First-principles data

* low-density amorphous structure of InGaZnO4 at 5.53 grams per cubic centimetre, O atom (neighbours In at 2.10 Å (which has 5 O), In at 2.17 Å (5 O), In at 2.26 Å (6 O), In at 2.35 Å (6 O); 2.31 Å from the defect) at an O vacancy (charge +2; the missing O was bonded to 2 In and 2 Ga; nearest metals In at 2.3 Å, Ga at 2.5 Å, In at 2.6 Å, Ga at 3.0 Å and Ga at 3.3 Å): r2SCAN meta-GGA (remark: such values missed their lab check; a learned potential made the glass) ¹⁷O quadrupole coupling constant (C_Q) 2.58 MHz, electric-field-gradient (EFG) asymmetry η 0.78